Calculated properties

compound	symmetry	system	functional	result
In8Mo(PF6)7F6	P-1, no. 2	-	r²SCAN	E_f -2.61 eV/atom
Al4C2SeS	I-4, no. 82	(101) surface	r²SCAN	surface formation energy 1.52 J/m²